Calculated properties

Compound, Space group, Case, Theory, Total magnetic moment per atom [μB per atom]
C2 Mn1 O6, R-3, -, r2SCAN, 0.33
Co4 Mn2 Pd1 Pt2, C2/m, -, HSE06, 1.87
Cl1 Mo1 O5 P1 Rb1, P4/nmm, -, r2SCAN, 0.11
Co1 Ru1 Sc6(100) slab, I4/mmm, 4.4 Å thick film, PBEsol, 0.00